{"formula": "F/α-cristobalite SiO₂(101) at a coverage of 4.9 nm⁻²", "case": "etch step (*O)2SiF2 + COF2(g) → (*O)SiF3 + *OCOF (COF2 breaking the Si-O back bond; once the site has reacted with 1 HF), lateral cell size: 1.63 nm²", "xc": "r2SCAN+rVV10", "slab valence band maximum (VBM) including surface states, relative to vacuum, before reaction [eV]": -9.26, "energy of the lowest unoccupied state of the initial slab, referenced to vacuum [eV]": -2.27, "difference in outward supercell dipole between the transition state and the starting surface (TS minus surface) [e Å]": -0.19}
{"formula": "fluorine-passivated Si(100)-2×1 surface with one fluorine atom on each dimer atom", "case": "etch step F2(g) → F (on a further Si and a further Si) + F (on a further Si), with the surface's Si-Si parted (the first reaction of F2 near the C-Si back bond of (*Si)CF3; once the site has reacted with 2 F2; C in place of the reacting Si atom), lateral cell size: 1.18 nm²", "xc": "r2SCAN+rVV10", "remark": "its k-points omit Γ, so the gap may be too wide", "slab valence band maximum (VBM) including surface states, relative to vacuum, before reaction [eV]": -6.85, "energy of the lowest unoccupied state of the initial slab, referenced to vacuum [eV]": -5.26}